the reaction SiCl3I* → SiCl3* + I* on Si-terminated tetragonal MoSi2(112) / optB88-vdW//rev-vdW-DF2 (remark: the same calculation in rev-vdW-DF2 missed its lab check) / activation barrier from the adsorbed reactant 0.38 eV / energy of the transition state relative to the gas-phase reactant -0.25 eV
H-transfer step from adsorbed CH3CH(CH)OH to the Rh(111) surface, CH3CH(CH)OH* → CH3C(CH)OH* + H* / RPBE//rev-vdW-DF2 / activation barrier from the adsorbed reactant 0.47 eV
breakdown of Zn(C2H5)2F already adsorbed on ruthenium (0001) into Zn(C2H5)F* and C2H5* / RPBE//rev-vdW-DF2 (remark: the top lies below the separated reactants or products) / activation barrier from the adsorbed reactant -0.04 eV
breakdown of CH3C(CH2)(CH3)N already adsorbed on molybdenum (111) into CH3C(CH3)N* and CH2* / rev-vdW-DF2 (remark: this method missed its lab check) / activation barrier from the adsorbed reactant 0.73 eV
*SiBr2I → *SiBr2 + *I on C54-TiSi2(111) (Si-terminated) / rev-vdW-DF2 (remark: this method missed its lab check) / activation barrier from the adsorbed reactant 0.08 eV
reaction Ir(C2H4)2(Cp)* → Ir(C2H4)2* + (Cp)* on Ir(211) / rev-vdW-DF2 (remark: this method missed its lab check; it probably has a faster way to split; DFT didn't follow the whole path) / activation barrier from the adsorbed reactant 0.55 eV / energy of the transition state relative to the gas-phase reactant -3.12 eV